Ta8WN9 in #160 (element: N) was studied in r2SCAN, initial state alone, where its mean initial-state N 1s core-level binding energy equals 398.44 eV and its site-to-site spread (max − min) of N 1s binding energies in the initial-state approximation equals 0.19 eV.